Simulation summary

Crystal; Case; Functional; Remark; Result
gaseous ZnC10H15 in the saturated vapor over solid Zn2(C5Me5)2; molecular crystal, space group P-1, 2 formula units per primitive cell; rev-vdW-DF2; "this method missed its lab check on differences between like compounds; melting and decomposition are ignored; this method overstates metal-organics' vapor pressures, on average over tenfold; a very soft mode may overstate the entropy and pressure; this functional's sublimation energies depend on the pseudopotentials"; mole fraction (at the temperature where the vapor pressure is 1 Torr) 6.4e-12
gas-phase elimination of atomic bromine from InHBr₂⁺ yielding InHBr⁺; -; ωB97M-V//ωB97X-D3(BJ); not checked against measurements; dissociation energy at 0 K 0.74 eV
BuOH adsorbed on bare Mo(110); coverage 0.89 per nm², intact; r2SCAN+rVV10; -; "net Bader charge on the adsorbate -0.07 e; work function change on adsorption -1.04 eV"
gaseous Zr(OMe)4(OH2); name: aquatetramethoxozirconium; ωB97M-V//ωB97X-D3(BJ); not checked against measurements; "vertical ionization energy 9.59 eV; adiabatic ionization energy 8.29 eV"